According to RPBE, Sb substituting for Si at the coincidence interface of C54 TiSi2(001) with Ti-terminated TiN(111) (one solute atom per 1.38 nm², matched at 7:19 surface cells, rotated by 4.2°, TiN strained by -3.1% and -3.6%, with a the shortest axis and c the longest) (remark: not checked against measurements; an idealized interface, with no sites tried inside the TiN; the host has moments that may be an artifact; the interface was relaxed in a higher electronic state) has a segregation energy from a substitutional site in bulk TiSi2 (negative if bound) (most stable site) of -0.56 eV. According to HSE06 ΔSCF on r2SCAN+rVV10 geometries, a surface O atom (bonded to 3 Hf, and to In of the adsorbate; 1.4 Å below the adsorbate-free surface's top heavy atom) beside intact adsorbed InCl3 on HfO2(-111) (monoclinic, hydroxylated, 2.3 terminal OH nm⁻² + 2.3 bridging OH nm⁻²) (coverage 0.76 per nm²) (remark: its lab check passed, but had no case like this) has a core-level O 1s binding energy (from the vacuum level of the adsorbate-free surface, calibrated to one measured line) of 535.08 eV and a core-level O 1s binding-energy shift (relative to the substrate's own line) of -0.12 eV. At the r2SCAN on r2SCAN+rVV10 geometries level, one triplet O2 molecule in a-SnO2 (remark: not checked against measurements; a learned potential made the glass; the search can miss sites where the gas takes an electron or reacts) shows a solution energy at the lowest site (from the free gas, negative if bound, median over 5 cells) of 1.34 eV. At the ωB97X-D3(BJ) level, gaseous Co(CO)2(NO)(py)⁺ (doublet, cation of: dicarbonyl(nitrosyl)(pyridine)cobalt) shows a shortest Co-C distance (center to ligand) of 1.941 Å, a longest Co-C distance (center to ligand) of 1.967 Å, a shortest Co-N distance (center to ligand) of 1.799 Å, a longest Co-N distance (center to ligand) of 2.036 Å, a C-Co-C angle of 99 degrees and a smallest C-Co-N angle of 102 degrees. At the HSE06 on r2SCAN geometries level, a Ga atom (bonded to 4 O at 1.80 to 1.94 Å) in a-In–Ga–Zn–O with cation ratio In:Ga:Zn = 1:4:1 (defect-free, quenched sample 7) (remark: such values missed their lab check; a learned potential made the glass) shows a quadrupole coupling C_Q of ⁷¹Ga of -25.1 MHz. At the DFT (r2SCAN) level, the polar Pca2₁ phase of HfO2 with 6.25 cat.% Ti (clamped to the polar phase's (001) plane at 0% biaxial strain, in its own lowest orientation, one quasi-random Hf30Ti2O64 cell) (remark: not checked against measurements) shows a shortest edge of the pseudocubic cell of 5.011 Å, a middle edge of the pseudocubic cell of 5.046 Å and a longest edge of the pseudocubic cell of 5.242 Å. At the DFT (LDA) level, the P21/c monoclinic phase of HfO2 with Y dopants at 6.25% of cation sites and charge-neutralizing O vacancies at 1.56% of sites (clamped to the polar phase's (001) plane at -1% biaxial strain, in its own lowest orientation, one quasi-random Hf30Y2O63 cell) (remark: not checked against measurements) shows an energy relative to the polar Pca21 film of -27.9 meV per formula unit. According to DFT (r2SCAN), a Ga atom (bonded to 5 O at 1.88 to 2.11 Å) in a-In-Ga-O (cation ratio In:Ga = 1:5) (defect-free, quenched sample 4) (remark: such values missed their lab check; a learned potential made the glass) has a quadrupole coupling C_Q of ⁷¹Ga of -11.5 MHz and a field-gradient asymmetry η of 0.56. According to ωB97M-V/SMD//B3LYP-D4, TS2 (aqueous Si–O cleavage by OH⁻, Si(OSiH3)F2-OSiH3 cluster model of SiO2) (2 further explicit waters, etchant at 1 mol/L, associative path; at this point: Si-O breaks) has a Si-O Wiberg bond order (bond to the leaving group) of 0.14, an intrinsic atomic orbital charge on the central Si of 2.02 e and an intrinsic atomic orbital charge on the leaving O of -1.04 e. According to hybrid DFT (HSE06), rhenium incorporated on the aluminum sublattice in AlN (net spin 1 μB at charge -1 and 0 μB at charge -2, in a metastable form at charge -1) has a mass-weighted displacement ΔQ between the charge states (-1/-2) of 2.86 amu^½ Å and a largest displacement of an atom between the charge states (-1/-2) of 0.18 Å. At the r2SCAN on HSE06 geometries level, interstitial H in ZrSiO4 (I41/amd) (charge 0, spin 1/2, about C1 symmetry, nucleus: Si with 4 O at 1.60 to 1.69 Å, 3.87 Å from the atom with the most spin) (remark: this charge is never the stable one; the isotropic part lacks core polarization) shows an isotropic ²⁹Si hyperfine coupling a of -6.87 MHz and an axial ²⁹Si hyperfine coupling b (A∥ = a + 2b) of -0.38 MHz. According to r2SCAN+rVV10, the reaction Al* + PMe3(g) → Al(PMe3)* at a top Al atom (originally bonded to 6 F) on α-AlF3(01-12) at its sixfold site (1.92 nm² cell) (remark: not checked against measurements; a state may be metastable) has a reaction energy of the ligand's uptake of -1.83 eV. According to optB88-vdW//rev-vdW-DF2, the reaction CH3Br* → CH3* + Br* on W(110) (remark: not checked against measurements) has a reaction energy (each species adsorbed separately) of -2.27 eV. At the DFT (r2SCAN) level, an O atom (bonded to 3 In; to 4 In without the defect; 3.61 Å from the defect) at interstitial H (charge -1; as a hydroxyl; nearest metals In at 2.5 Å, In at 2.6 Å, Ga at 2.6 Å, In at 2.6 Å and In at 2.8 Å) in a-In–Ga–Zn–O with cation ratio In:Ga:Zn = 3:2:1 (remark: such values missed their lab check; a learned potential made the glass; it may ionize in a larger cell; metals trap two of the electrons, and in HSE06 such forms are almost never as stable as charge +1) shows a quadrupole coupling C_Q of ¹⁷O of 3.91 MHz and a field-gradient asymmetry η of 0.89. At the r2SCAN+rVV10 level, the band of the rock of NH2 bonded to Hf (one mode per cell) at the reacting site before the step N-H* + N-Hf(NH2)3* → (N)2Hf(NH2)2* + NH3 (earlier: HfCl4 binds at N-H and loses Cl as HCl, then NH3 replaces the grafted group's Cl with NH2, releasing HCl (three times)) on β-Si3N4(0001) with NH2 and NH coverages of 6.0 and 6.0 nm⁻² (1.5 nm² cell) (remark: such values missed their lab check in r2SCAN+rVV10; less sure, as it couples to atoms that were held) shows a harmonic wavenumber of 630 cm-1. According to PBEsol on r2SCAN geometries, dissolved Zn in Mo3Al (Pm-3n, No. 223) (rich limits set by the pure elements or spontaneous vacancies, ignoring other compounds) (remark: the same calculation in r2SCAN missed its lab check; this route is in doubt) has an equilibrium activation energy of diffusion by Mo vacancies, from its most stable site (Mo-rich) of 7.59 eV and an equilibrium activation energy of diffusion by Mo vacancies, from its most stable site (Al-rich) of 6.00 eV.